First-principles data

Crystal; Symmetry; Case; Theory; Result; expt.
orthorhombic PtNi7; Cmmm; under biaxial strain of +0.8% in the (001) plane; MEAM (force field); mean atomic volume 12 A^3/atom; -
triclinic Y4Ta2O11; P-1; -; M05; theoretical smallest valence-to-conduction band gap at the same k-point 6.564 eV; -
rhombohedral Ca4Ni4Si3Ge; R3; under biaxial strain of +3% in the (0001) plane; SevenNet-0 (machine-learned potential); mean atomic volume 20 A^3/atom; -
chalcopyrite AgGaS2; I-42d; -; GGA-PBEsol; m_e* 0.13 mₑ; -
tetragonal Gd2Ni2In; P4/mbm; -; r²SCAN; formation energy per atom -0.5 eV/atom; -
hexagonal ScMnGe; P-62m; -; optPBE-vdW; mean atomic volume 16 A^3/atom; -
orthorhombic Y3Pt3Sn; Cmcm; -; MACE-MPA-0 (machine-learned potential); "G_H 22.24 GPa; VRH-averaged elastic modulus E 61.46 GPa; ν (Hill average) 0.382; polycrystalline longitudinal elastic wave velocity v_l 3.403 km s⁻¹; transverse wave speed c_T in a polycrystalline solid 1.489 km s⁻¹; Debye temperature Θ_D from the average sound velocity 176.1 K"; -
cubic Ca6Cd2N; Fm-3m; -; MACE-MPA-0 (machine-learned potential); mean atomic volume 29 A^3/atom; -
Pt3SnSb2; Cmcm; -; HSE; mean atomic volume 20 A^3/atom; -
ZnS; P3m1; -; GGA-PBEsol; m_e* 0.17 mₑ; ZnS (phase not stated): electron mass = 0.28 m_e (at Γ)
orthorhombic CO2; Pbcn; under 3 GPa pressure; LDA; m_e* 1.01 mₑ; -
rhombohedral TiInCl6; R-3; -; r²SCAN; "C33 65.88 GPa; C44 28.58 GPa; ν (Hill average) 0.199; polycrystalline longitudinal elastic wave velocity v_l 4.191 km s⁻¹; transverse wave speed c_T in a polycrystalline solid 2.569 km s⁻¹; Debye temperature Θ_D from the average sound velocity 293.6 K"; -